Calculated properties

compound & space group & theory & bulk resistivity at room temperature [uOhm cm] \\
\hline
AgAu & Fd$\bar{3}$m & PBEsol & 2.6 \\
MoTiGe$_4$ & F222 & PBEsol & 53.3 \\
NiAgTe$_2$ & R$\bar{3}$m & r2SCAN & 29.1 \\
WVTi & P3m1 & PBEsol & 27.1 \\